Calculated properties

Within DFT (PBEsol), ordered Al0.25In0.75Sb (P-43m) is found to have a mean atomic volume of 33.1 Å3/atom. Al2NP (P3m1) was studied in r2SCAN meta-GGA, where its lowest q = 0 optical phonon frequency ν_opt (minus sign if imaginary) equals 88.50 cm^-1. Within DFT (PBEsol), Al4NP2Bi (P-4m2) (with the lattice vectors of Al4NP2Sb) is found to have a lowest q = 0 optical phonon frequency ν_opt (minus sign if imaginary) of 26.62 cm^-1. NbVSiGe (Pmm2) was studied in DFT (PBEsol) (remark: without LO-TO splitting), where its highest optical phonon frequency at Γ equals 376 cm^-1.